rev-vdW-DF2//r2SCAN+rVV10 gives ZnEt2 adsorbed on fluorinated wurtzite ZnO(0001), with 5.6 bridging F per nm² (undissociated, 0.92 molecules/nm²) (remark: not checked against measurements; the slab has an unscreened polarization field; a bond of the surface opens) a binding energy to the surface (negative if bound) of -1.18 eV. r2SCAN+rVV10 gives BCl3 adsorbed on GaAs(100)-(2×2), ending in As dimers with one H each (coverage 0.78 per nm², intact) (remark: not checked against measurements) a binding energy to the surface (negative if bound) of -0.73 eV. r2SCAN+rVV10//rev-vdW-DF2 predicts that atomic I adsorbed on Ir(111) precovered with 4.8 I per nm² (1.03 nm² cell) (remark: the same calculation in rev-vdW-DF2 missed its lab check on clean surfaces) has a ΔE_ads (negative for stable adsorption) of -2.50 eV and a change in E_ads with respect to the pristine surface (positive = less strongly bound) of 0.85 eV. RPBE predicts that the PH3/TaC(100) adsorption system with a bare substrate (undissociated, 0.78 molecules/nm²) (remark: the same calculation in r2SCAN+rVV10 missed its lab check) has a binding energy to the surface (negative if bound) of -0.45 eV. RPBE-D3//r2SCAN+rVV10 predicts that Zr(NEtMe)4 adsorbed on Ge(100)-(2×1), with one Cl on each dimer atom (undissociated, 0.39 molecules/nm²) (remark: not checked against measurements; the gap nearly closes, so it's sensitive to the cell and method; at best metastable, as a reacted form is lower in r2SCAN+rVV10) has a binding energy to the surface (negative if bound) of -0.69 eV. r2SCAN+rVV10//rev-vdW-DF2 gives HCHO adsorbed on Mo(110) precovered with 10.7 F per nm² (1.12 nm² cell) (remark: the same calculation in rev-vdW-DF2 missed its lab check on clean surfaces; the layer rearranges into a higher form than its reference, and a lower one may exist; the layer has a lower arrangement that the search missed) a ΔE_ads (negative for stable adsorption) of -2.30 eV and a change in E_ads with respect to the pristine surface (positive = less strongly bound) of 0.38 eV. r2SCAN+rVV10//rev-vdW-DF2 gives TiCpCl3 adsorbed on Si-terminated C54-TiSi2(111) precovered with 13.9 H per nm² (1.36 nm² of surface per periodic cell) (remark: the same calculation in rev-vdW-DF2 missed its lab check on clean surfaces; the surface itself rearranges; may include a further rebuilding of the surface) a ΔE_ads (negative for stable adsorption) of -0.60 eV and a change in E_ads with respect to the pristine surface (positive = less strongly bound) of -0.01 eV. rev-vdW-DF2 gives Al(CH3)3 on the Al/Cu-terminated (101) facet of the θ phase of CuAl2 (remark: this method missed its lab check; some starts fell apart, so it may be short-lived) a ΔE_ads (negative for stable adsorption) of -0.87 eV and an E_form (ref. Al(s), CH4(g), H2(g)) of 1.14 eV. r2SCAN+rVV10//rev-vdW-DF2 gives AlI3 adsorbed on Al-terminated Al3Ta(110) precovered with 17.2 Al per nm² (1.4 nm² cell) (remark: the same calculation in rev-vdW-DF2 missed its lab check on clean surfaces) a ΔE_ads (negative for stable adsorption) of -1.42 eV and a change in E_ads with respect to the pristine surface (positive = less strongly bound) of 1.32 eV. RPBE//rev-vdW-DF2 predicts that Cu(acac)2 adsorbed on Al/Cu-terminated η2-CuAl(001) (axes b < c < a) (acac: acetylacetonate) (remark: the same calculation in rev-vdW-DF2 missed its lab check) has a ΔE_ads (negative for stable adsorption) of -2.29 eV and a ΔE_f [Cu(s), CH4(g), H2O(g), H2(g) reference] of 11.12 eV. r2SCAN+rVV10 predicts that MgCp2 adsorbed on 4H-SiC(0001), with one H on each top Si atom (undissociated, 1.02 molecules/nm²) (remark: not checked against measurements) has a binding energy to the surface (negative if bound) of -0.37 eV. r2SCAN+rVV10//rev-vdW-DF2 gives SiHCl3 on Si-terminated tetragonal WSi2(112) with 12.9 preadsorbed O atoms per nm² (1.24 nm² of surface per periodic cell) (remark: the same calculation in rev-vdW-DF2 missed its lab check on clean surfaces; the surface itself rearranges; may include a further rebuilding of the surface) a ΔE_ads (negative for stable adsorption) of -0.56 eV and a change in E_ads with respect to the pristine surface (positive = less strongly bound) of -0.14 eV. r2SCAN+rVV10//rev-vdW-DF2 predicts that Ru(acac)2(CO)2 adsorbed on Ru(10-15) precovered with 5.9 CO per nm² (1.69 nm² cell, acac: acetylacetonate) (remark: the same calculation in rev-vdW-DF2 missed its lab check on clean surfaces) has a ΔE_ads (negative for stable adsorption) of -3.80 eV. rev-vdW-DF2//r2SCAN+rVV10 gives HCOOH on chlorinated monoclinic HfO2(-111) with 2.3 singly coordinated (terminal) and 6.9 bridging Cl per nm² (undissociated, 0.76 molecules/nm²) (remark: not checked against measurements) a binding energy to the surface (negative if bound) of -0.39 eV. optB88-vdW//rev-vdW-DF2 predicts that Ni(EtCp)2 adsorbed on Ni/Si-terminated NiSi(111) precovered with 3.9 I per nm² (1.54 nm² of surface per periodic cell) (remark: the same calculation in rev-vdW-DF2 missed its lab check on clean surfaces) has a ΔE_ads (negative for stable adsorption) of -1.94 eV and a change in E_ads with respect to the pristine surface (positive = less strongly bound) of 0.27 eV. rev-vdW-DF2 predicts that AlI3 on Al/Ni-terminated NiAl(110) with 3.2 preadsorbed CH2CHCH2 per nm² (0.94 nm² of surface per periodic cell) (remark: this method missed its lab check on clean surfaces; the layer rearranges into a higher form than its reference, and a lower one may exist) has a ΔE_ads (negative for stable adsorption) of -1.76 eV. rev-vdW-DF2//r2SCAN+rVV10 gives CF2 adsorbed on a fluorinated anatase TiO2(001) surface with 4.7 F per nm² in terminal (singly coordinated) sites (undissociated, 0.78 molecules/nm²) (remark: not checked against measurements; distant slab atoms move, so it may depend on the cell's size; the real surface's reconstruction is left out; at best metastable, as a reacted form is lower in r2SCAN+rVV10) a binding energy to the surface (negative if bound) of -1.04 eV. RPBE//rev-vdW-DF2 predicts that RuCp2 adsorbed on Al-terminated RuAl(100) precovered with 5.0 C2H5 per nm² (1.61 nm² of surface per periodic cell) (remark: the same calculation in rev-vdW-DF2 missed its lab check on clean surfaces) has a ΔE_ads (negative for stable adsorption) of 0.29 eV. vdW-DF2 gives an otherwise bare (001) surface of tetragonal β-Mo2N-type W2N with adsorbed ZrCl4 (undissociated, 0.68 molecules/nm²) (remark: the same calculation in r2SCAN+rVV10 missed its lab check; the surface is metastable, as it has a lower form) a binding energy to the surface (negative if bound) of -3.35 eV. r2SCAN+rVV10//rev-vdW-DF2 gives HN(CH3)2 adsorbed on Sc/Si-terminated ScSi(010) (axes c < a < b) (remark: the same calculation in rev-vdW-DF2 missed its lab check) a ΔE_ads (negative for stable adsorption) of -1.23 eV and an E_form (ref. CH4(g), NH3(g), H2(g)) of 0.88 eV. rev-vdW-DF2 predicts that GaEt3 adsorbed on bare Cu(100) (coverage 0.99 per nm², intact) (remark: the same calculation in r2SCAN+rVV10 missed its lab check; partly dissociated, with a bond stretched by over 18%) has a binding energy to the surface (negative if bound) of -1.13 eV. r2SCAN+rVV10//rev-vdW-DF2 predicts that CH3 adsorbed on Al-terminated Al3Ti(110) precovered with 3.6 CH3CH(CH3)O per nm² (1.4 nm² cell) (remark: the same calculation in rev-vdW-DF2 missed its lab check on clean surfaces) has a ΔE_ads (negative for stable adsorption) of -1.78 eV and a change in E_ads with respect to the pristine surface (positive = less strongly bound) of -0.02 eV. ωB97M-V//r2SCAN+rVV10 gives dicobalt hexacarbonyl tert-butylacetylene adsorbed on bare In0.5Ga0.5As(110) (undissociated, 0.51 molecules/nm²) (remark: the same calculation in r2SCAN+rVV10 missed its lab check; the alloy is an ordered stand-in) a binding energy to the surface (negative if bound) of -0.97 eV. rev-vdW-DF2//r2SCAN+rVV10 gives SiF4 adsorbed on Si(110), with one H on each top Si atom (coverage 0.80 per nm², intact) (remark: not checked against measurements) a binding energy to the surface (negative if bound) of -0.15 eV. r2SCAN+rVV10//rev-vdW-DF2 gives SiHCl3 on Si-terminated tetragonal MoSi2(112) with 14.5 preadsorbed F atoms per nm² (1.24 nm² of surface per periodic cell) (remark: the same calculation in rev-vdW-DF2 missed its lab check on clean surfaces; the surface itself rearranges; the layer has a lower arrangement that the search missed; may include a further rebuilding of the surface) a ΔE_ads (negative for stable adsorption) of -0.47 eV and a change in E_ads with respect to the pristine surface (positive = less strongly bound) of -0.06 eV. r2SCAN+rVV10 in VASP gives H2O2 adsorbed on fluorinated bixbyite Y2O3(111), with 3.1 bridging F per nm² (coverage 0.52 per nm², intact) (remark: not checked against measurements; at best metastable, as a reacted form is lower in r2SCAN+rVV10) a binding energy to the surface (negative if bound) of -1.37 eV. RPBE//rev-vdW-DF2 predicts that HF adsorbed on Si-terminated MnP-type RhSi(011) (axes b < a < c) precovered with 10.1 F per nm² (1.58 nm² cell) (remark: the same calculation in rev-vdW-DF2 missed its lab check on clean surfaces; the surface itself rearranges; the layer rearranges into a lower form than its reference; the layer has a lower arrangement that the search missed; may include a further rebuilding of the surface) has a ΔE_ads (negative for stable adsorption) of 0.02 eV and a change in E_ads with respect to the pristine surface (positive = less strongly bound) of 0.13 eV. r2SCAN+rVV10 gives F2 adsorbed on bare bixbyite In2O3(111) (coverage 0.56 per nm², intact) (remark: not checked against measurements; at best metastable, as a reacted form is lower in r2SCAN+rVV10) a binding energy to the surface (negative if bound) of -0.38 eV. RPBE//rev-vdW-DF2 predicts that CH3NCH2 adsorbed on Si-terminated Mo5Si3(110) (remark: the same calculation in rev-vdW-DF2 missed its lab check) has a ΔE_ads (negative for stable adsorption) of -1.19 eV and an E_form (ref. CH4(g), NH3(g), H2(g)) of 2.13 eV. optB88-vdW//rev-vdW-DF2 predicts that adsorbed H2O2 on Rh(111) with preadsorbed Cl at 6.0 atoms/nm² (1.01 nm² of surface per periodic cell) (remark: the same calculation in rev-vdW-DF2 missed its lab check on clean surfaces; an adsorbed state may be short-lived) has a ΔE_ads (negative for stable adsorption) of -0.74 eV and a change in E_ads with respect to the pristine surface (positive = less strongly bound) of -0.08 eV. r2SCAN+rVV10 gives tetrakis(dimethylamino)tin (TDMASn) adsorbed on the bare Ni(111) surface (undissociated, 1.20 molecules/nm²) (remark: this method missed its lab check) a binding energy to the surface (negative if bound) of -3.54 eV. r2SCAN+rVV10//rev-vdW-DF2 gives Al(dmap)(CH3)2 adsorbed on Al-terminated Ni2Al3(10-11) (dmap: 1-dimethylamino-2-propoxide) (remark: the same calculation in rev-vdW-DF2 missed its lab check) a ΔE_ads (negative for stable adsorption) of -1.64 eV and an energy of formation from Al(s), CH4(g), H2O(g), NH3(g) and H2(g) of 3.15 eV.